First-principles data

orthorhombic MnPd₂Au₃Ni₆ (Pmm2) | BEEF-vdW (remark: doubtful: it includes the strain energy of another functional's geometry) | mixing energy relative to MnPd₅Ni₆ and MnAu₅Ni₆ in the Pmm2 structure: -7.069 meV atom⁻¹